crystal  symmetry  case  theory  remark  formation energy E_f [eV]
In2AlPAs2  Cm  neutral Al vacancy, 30-atom cell, from the pure elements  PBE+D3(BJ)  doubtful: it includes the strain energy of another functional's geometry  3.81
ordered Si0.5Ge0.25Sn0.25  Pmm2  neutral Ge self-interstitial (Ge(i)), 32-atom supercell, referenced to the pure elements  r2SCAN meta-GGA  doubtful: it includes the strain energy of another functional's geometry  3.57
Al3As2Sb  P3m1  neutral As-on-Sb antisite (site 2 of 2), 36-atom cell, from the pure elements  DFT-LDA  doubtful: it includes the strain energy of another functional's geometry  -0.52
ordered ZnS0.5Se0.5  R3m  neutral missing Zn atom (VZn) (next to 3 S and 1 Se), 28-atom supercell, referenced to the pure elements  LAK  doubtful: it includes the strain energy of another functional's geometry  4.28